{"compound": "Sb2AsPO10", "space_group": "C2", "method": "SevenNet-l3i5 (machine-learned potential)", "bulk modulus [GPa]": 80}
{"compound": "CdHgSSe", "space_group": "P3m1", "method": "DFT (LDA)", "bulk modulus [GPa]": 63}
{"compound": "ordered Zr₀.₅Ti₀.₅Cl₄", "space_group": "P2", "method": "PET-MAD-S 1.6+D3(BJ) (machine-learned potential)", "bulk modulus [GPa]": 13}
{"compound": "LaLuY2O6", "space_group": "Pm", "method": "SevenNet-l3i5 (machine-learned potential)", "bulk modulus [GPa]": 128}
{"compound": "cadmium germanium nitride", "space_group": "P3m1", "method": "PET-OMAD-S (machine-learned potential)", "bulk modulus [GPa]": 127}
{"compound": "La₂B₄O₈BrCl", "space_group": "P1", "method": "MACE-MPA-0 (machine-learned potential)", "bulk modulus [GPa]": 62}
{"compound": "InGa₂B₂P₅", "space_group": "I4̄m2", "method": "DFT-PBEsol", "bulk modulus [GPa]": 103}
{"compound": "ZrPI", "space_group": "P3m1", "method": "DFT (LDA)", "bulk modulus [GPa]": 34}
{"compound": "Nb-Mo-Co compound Nb₂MoCo₉", "space_group": "R3m", "method": "SevenNet-l3i5 (machine-learned potential)", "bulk modulus [GPa]": 221}
{"compound": "Mn-Co compound MnCo", "space_group": "P4/mmm", "method": "DFT-PBEsol", "bulk modulus [GPa]": 284}
{"compound": "WMoIrCo₄Cu", "space_group": "Pm", "method": "PET-OMat-S (machine-learned potential)", "bulk modulus [GPa]": 242}
{"compound": "ordered ThSe₁.₅S₁.₅", "space_group": "Pm", "method": "MACE-MPA-0+D3(BJ) (machine-learned potential)", "bulk modulus [GPa]": 29}
{"compound": "Pb₄HfNbTi₂O₁₂", "space_group": "Amm2", "method": "SevenNet-0 (machine-learned potential)", "bulk modulus [GPa]": 101}
{"compound": "Nb-W compound NbW₆", "space_group": "C2/m", "method": "PET-OMat-S (machine-learned potential)", "bulk modulus [GPa]": 276}
{"compound": "sodium manganese iron chloride (Na₄MnFeCl₈)", "space_group": "P2/m", "method": "MACE-MPA-0 (machine-learned potential)", "bulk modulus [GPa]": 21}
{"compound": "CsKNaAlH₆", "space_group": "F4̄3m", "method": "DFT (LDA)", "bulk modulus [GPa]": 35}
{"compound": "In2Ga5P7", "space_group": "Imm2", "method": "DFT-PBEsol", "bulk modulus [GPa]": 78}
{"compound": "ordered Sn₀.₅Si₄.₅C", "space_group": "Cm", "method": "PET-OMAD-S (machine-learned potential)", "bulk modulus [GPa]": 98}
{"compound": "ordered CaTe₀.₂₅Se₀.₇₅", "space_group": "Pm3̄m", "method": "DFT-PBEsol", "bulk modulus [GPa]": 48}
{"compound": "InGaNAs", "space_group": "P3m1", "method": "PET-MAD-S 1.6 (machine-learned potential)", "bulk modulus [GPa]": 90}
{"compound": "Y₄P₂Se₃", "space_group": "P4̄3m", "method": "DFT-PBE", "bulk modulus [GPa]": 41}
{"compound": "ordered KCl₀.₆Br₀.₄", "space_group": "C2/m", "method": "DFT-PBE", "bulk modulus [GPa]": 16}
{"compound": "indium gallium telluride (InGaTe₅)", "space_group": "I4̄", "method": "PET-OMat-S (machine-learned potential)", "bulk modulus [GPa]": 11}
{"compound": "TaNb4Ru5", "space_group": "C2/m", "method": "SevenNet-0 (machine-learned potential)", "bulk modulus [GPa]": 207}
{"compound": "tantalum niobium tungsten oxide (TaNbW₂O₈)", "space_group": "Cmm2", "method": "PET-OMAD-S (machine-learned potential)", "bulk modulus [GPa]": 261}
{"compound": "GaAlAsBi", "space_group": "R3m", "method": "PET-OMat-S (machine-learned potential)", "bulk modulus [GPa]": 45}
{"compound": "scandium indium aluminum nitride (Sc₃In₂AlN₆)", "space_group": "C2/m", "method": "DFT (LDA)", "bulk modulus [GPa]": 219}
{"compound": "Cd₃HgSTe₃", "space_group": "P3m1", "method": "DFT (LDA)", "bulk modulus [GPa]": 48}
{"compound": "Ti₂VCN₂", "space_group": "Immm", "method": "PET-OMat-S (machine-learned potential)", "bulk modulus [GPa]": 274}
{"compound": "zirconium cobalt indium antimonide (Zr₆CoInSb)", "space_group": "P6̄2m", "method": "MACE-MPA-0 (machine-learned potential)", "bulk modulus [GPa]": 107}
{"compound": "Li4AgCuSb2", "space_group": "R3m", "method": "DFT-PBE", "bulk modulus [GPa]": 49}
{"compound": "GaAlSbBi", "space_group": "R3m", "method": "DFT-PBE", "bulk modulus [GPa]": 41}